Simulation summary

DFT-r2SCAN gives the 193Ir Mössbauer effect in La<sub>8</sub>Ir<sub>2</sub>In in C2/m an electric quadrupole splitting at the iridium nucleus of 2.67 mm/s, a principal component of the electric field gradient at the iridium site of 15.1 ×10²¹ V/m² and an Ir quadrupolar asymmetry parameter η<sub>Q</sub> of 0.97.
DFT-r2SCAN gives the 193Ir Mössbauer effect in SrIr<sub>4</sub>Ge<sub>6</sub> in I-42m an electric quadrupole splitting at the iridium nucleus of 1.81 mm/s, a principal component of the electric field gradient at the iridium site of 11.7 ×10²¹ V/m² and an Ir quadrupolar asymmetry parameter η<sub>Q</sub> of 0.16.
DFT-r2SCAN predicts that the 193Ir Mössbauer effect in Nb<sub>2</sub>IrPd in P4/mmm has an electric quadrupole splitting at the iridium nucleus of 0.59 mm/s, a principal component of the electric field gradient at the iridium site of 3.85 ×10²¹ V/m² and an Ir quadrupolar asymmetry parameter η<sub>Q</sub> of 0.00.
DFT-r2SCAN predicts that the 197Au Mössbauer spectrum of Ca2AuAl7 in P4mm has an electric quadrupole splitting at the gold nucleus of -1.72 mm/s, a principal component of the electric field gradient at the gold site of -16.2 ×10²¹ V/m² and an Au quadrupolar asymmetry parameter η<sub>Q</sub> of 0.00.
DFT-r2SCAN gives the 193Ir Mössbauer effect in NbIrGa in P-6m2 an electric quadrupole splitting at the iridium nucleus of 1.82 mm/s, a principal component of the electric field gradient at the iridium site of 11.8 ×10²¹ V/m² and an Ir quadrupolar asymmetry parameter η<sub>Q</sub> of 0.00.
DFT-r2SCAN gives the 197Au Mössbauer effect in Ba<sub>8</sub>NiAu<sub>2</sub>Zn in P2/m an electric quadrupole splitting at the gold nucleus of 0.24 mm/s, a principal component of the electric field gradient at the gold site of 2.16 ×10²¹ V/m² and an Au quadrupolar asymmetry parameter η<sub>Q</sub> of 0.52.
r2SCAN+rVV10 predicts that the 193Ir Mössbauer spectrum of IrSe2Br12 in C2/m has an electric quadrupole splitting at the iridium nucleus of 4.49 mm/s, a principal component of the electric field gradient at the iridium site of 25.5 ×10²¹ V/m² and an Ir quadrupolar asymmetry parameter η<sub>Q</sub> of 0.96.
DFT-r2SCAN gives the 197Au Mössbauer spectrum of Rh2AuGe4 in R-3m an electric quadrupole splitting at the gold nucleus of -2.69 mm/s, a principal component of the electric field gradient at the gold site of -25.3 ×10²¹ V/m² and an Au quadrupolar asymmetry parameter η<sub>Q</sub> of 0.00.
DFT-r2SCAN predicts that the 193Ir Mössbauer spectrum of Ta2Ir2InSb in I-42d has an electric quadrupole splitting at the iridium nucleus of 1.43 mm/s, a principal component of the electric field gradient at the iridium site of 8.17 ×10²¹ V/m² and an Ir quadrupolar asymmetry parameter η<sub>Q</sub> of 0.93.
DFT-r2SCAN gives the 197Au Mössbauer spectrum of HfPd6Au in P4/mmm an electric quadrupole splitting at the gold nucleus of 0.18 mm/s, a principal component of the electric field gradient at the gold site of 1.69 ×10²¹ V/m² and an Au quadrupolar asymmetry parameter η<sub>Q</sub> of 0.00.
DFT-r2SCAN predicts that the 197Au Mössbauer effect in Y<sub>3</sub>IrAu<sub>2</sub>In<sub>3</sub> in P-62m has an electric quadrupole splitting at the gold nucleus of 2.87 mm/s, a principal component of the electric field gradient at the gold site of 27.1 ×10²¹ V/m² and an Au quadrupolar asymmetry parameter η<sub>Q</sub> of 0.00.
DFT-r2SCAN predicts that the 197Au Mössbauer effect in Ca<sub>2</sub>Pd<sub>3</sub>Au<sub>4</sub> in Fmmm has an electric quadrupole splitting at the gold nucleus of -1.97 mm/s, a principal component of the electric field gradient at the gold site of -17.8 ×10²¹ V/m² and an Au quadrupolar asymmetry parameter η<sub>Q</sub> of 0.53.
r2SCAN+rVV10 gives the 197Au Mössbauer effect in AuNpI<sub>5</sub> in C2/c an electric quadrupole splitting at the gold nucleus of 3.45 mm/s, a principal component of the electric field gradient at the gold site of 31.0 ×10²¹ V/m² and an Au quadrupolar asymmetry parameter η<sub>Q</sub> of 0.55.
r2SCAN+rVV10 predicts that the 197Au Mössbauer effect in CaAu<sub>2</sub>GeS<sub>4</sub> in I222 has an electric quadrupole splitting at the gold nucleus of -5.07 mm/s, a principal component of the electric field gradient at the gold site of -47.8 ×10²¹ V/m² and an Au quadrupolar asymmetry parameter η<sub>Q</sub> of 0.01.
DFT-r2SCAN gives the 197Au Mössbauer effect in Ca<sub>2</sub>Au<sub>6</sub>Si in Fm-3m an electric quadrupole splitting at the gold nucleus of -1.46 mm/s, a principal component of the electric field gradient at the gold site of -13.7 ×10²¹ V/m² and an Au quadrupolar asymmetry parameter η<sub>Q</sub> of 0.00.
r2SCAN+rVV10 gives the 197Au Mössbauer effect in Ba<sub>2</sub>AuZrTe<sub>5</sub> in Cmc2<sub>1</sub> an electric quadrupole splitting at the gold nucleus of -0.32 mm/s, a principal component of the electric field gradient at the gold site of -3.02 ×10²¹ V/m² and an Au quadrupolar asymmetry parameter η<sub>Q</sub> of 0.07.
DFT-r2SCAN predicts that the 193Ir Mössbauer effect in TiMnCo<sub>2</sub>Ir<sub>2</sub>In<sub>2</sub> in P-4m2 has an electric quadrupole splitting at the iridium nucleus of -0.94 mm/s, a principal component of the electric field gradient at the iridium site of -5.39 ×10²¹ V/m² and an Ir quadrupolar asymmetry parameter η<sub>Q</sub> of 0.89.
r2SCAN+rVV10 predicts that the 193Ir Mössbauer spectrum of MnIrSe4 in P2/m has an electric quadrupole splitting at the iridium nucleus of -1.48 mm/s, a principal component of the electric field gradient at the iridium site of -9.41 ×10²¹ V/m² and an Ir quadrupolar asymmetry parameter η<sub>Q</sub> of 0.36.
DFT-r2SCAN predicts that the 193Ir Mössbauer effect in BaIrPdGa<sub>2</sub> in P4/nmm has an electric quadrupole splitting at the iridium nucleus of -1.88 mm/s, a principal component of the electric field gradient at the iridium site of -12.2 ×10²¹ V/m² and an Ir quadrupolar asymmetry parameter η<sub>Q</sub> of 0.00.
DFT-r2SCAN predicts that the 197Au Mössbauer effect in RhAu<sub>6</sub>Zn<sub>12</sub> in R-3m has an electric quadrupole splitting at the gold nucleus of -2.51 mm/s, a principal component of the electric field gradient at the gold site of -22.5 ×10²¹ V/m² and an Au quadrupolar asymmetry parameter η<sub>Q</sub> of 0.58.
DFT-r2SCAN predicts that the 197Au Mössbauer effect in Ca<sub>3</sub>Au<sub>2</sub>In<sub>4</sub> in C2/m has an electric quadrupole splitting at the gold nucleus of 3.98 mm/s, a principal component of the electric field gradient at the gold site of 37.6 ×10²¹ V/m² and an Au quadrupolar asymmetry parameter η<sub>Q</sub> of 0.03.
r2SCAN+rVV10 gives the 197Au Mössbauer effect in ordered Sr<sub>0.5</sub>Ca<sub>0.5</sub>AuBi in P-3m1 an electric quadrupole splitting at the gold nucleus of 3.08 mm/s, a principal component of the electric field gradient at the gold site of 29.1 ×10²¹ V/m² and an Au quadrupolar asymmetry parameter η<sub>Q</sub> of 0.00.
DFT-r2SCAN gives the 193Ir Mössbauer effect in Ir<sub>2</sub>AuIn<sub>4</sub> in R-3m an electric quadrupole splitting at the iridium nucleus of -3.32 mm/s, a principal component of the electric field gradient at the iridium site of -21.6 ×10²¹ V/m² and an Ir quadrupolar asymmetry parameter η<sub>Q</sub> of 0.00.
r2SCAN+rVV10 predicts that the 197Au Mössbauer effect in AuBrF<sub>2</sub> in Pnna has an electric quadrupole splitting at the gold nucleus of -0.90 mm/s, a principal component of the electric field gradient at the gold site of -8.49 ×10²¹ V/m² and an Au quadrupolar asymmetry parameter η<sub>Q</sub> of 0.07.
DFT-r2SCAN predicts that the 197Au Mössbauer effect in La<sub>3</sub>AuIn<sub>2</sub> in P4/mmm has an electric quadrupole splitting at the gold nucleus of 0.53 mm/s, a principal component of the electric field gradient at the gold site of 4.97 ×10²¹ V/m² and an Au quadrupolar asymmetry parameter η<sub>Q</sub> of 0.00.
DFT-r2SCAN gives the 193Ir Mössbauer effect in Rb<sub>3</sub>IrO<sub>6</sub> in P4/mnc an electric quadrupole splitting at the iridium nucleus of 0.68 mm/s, a principal component of the electric field gradient at the iridium site of 4.40 ×10²¹ V/m² and an Ir quadrupolar asymmetry parameter η<sub>Q</sub> of 0.00.
DFT-r2SCAN predicts that the 193Ir Mössbauer effect in Ca<sub>2</sub>PuIr<sub>2</sub> in Immm has an electric quadrupole splitting at the iridium nucleus of 3.20 mm/s, a principal component of the electric field gradient at the iridium site of 20.4 ×10²¹ V/m² and an Ir quadrupolar asymmetry parameter η<sub>Q</sub> of 0.32.
r2SCAN+rVV10 predicts that the 197Au Mössbauer parameters of monoclinic AuTe2F in Cm has an electric quadrupole splitting at the gold nucleus of 3.33 mm/s, a principal component of the electric field gradient at the gold site of 31.1 ×10²¹ V/m² and an Au quadrupolar asymmetry parameter η<sub>Q</sub> of 0.24.
DFT-r2SCAN gives the 193Ir Mössbauer effect in IrPtGa<sub>2</sub> in P4/mmm an electric quadrupole splitting at the iridium nucleus of 1.79 mm/s, a principal component of the electric field gradient at the iridium site of 11.6 ×10²¹ V/m² and an Ir quadrupolar asymmetry parameter η<sub>Q</sub> of 0.00.
r2SCAN+rVV10 gives the 197Au Mössbauer effect in K<sub>4</sub>AuI<sub>3</sub> in Cmmm an electric quadrupole splitting at the gold nucleus of -0.09 mm/s, a principal component of the electric field gradient at the gold site of -0.73 ×10²¹ V/m² and an Au quadrupolar asymmetry parameter η<sub>Q</sub> of 0.95.
DFT-r2SCAN predicts that the 197Au Mössbauer effect in La<sub>7</sub>CoAu<sub>2</sub> in C2/c has an electric quadrupole splitting at the gold nucleus of 1.81 mm/s, a principal component of the electric field gradient at the gold site of 16.7 ×10²¹ V/m² and an Au quadrupolar asymmetry parameter η<sub>Q</sub> of 0.37.
DFT-r2SCAN gives the 197Au Mössbauer spectrum of Sc6AuAl5 in Cmmm an electric quadrupole splitting at the gold nucleus of -0.22 mm/s, a principal component of the electric field gradient at the gold site of -2.05 ×10²¹ V/m² and an Au quadrupolar asymmetry parameter η<sub>Q</sub> of 0.44.